Computed values

CaNi5Si3 (Cmcm) by r2SCAN meta-GGA → calcium electric field gradient (V$_{zz}$) 0.01 ×10²¹ V/m²
MnPd$_9$Ag$_2$ (P4/mmm, #123) by r2SCAN meta-GGA → relative change in magnetic moment per unit volumetric strain, (dM/M)/(dV/V) 1.24, bulk modulus B 160 GPa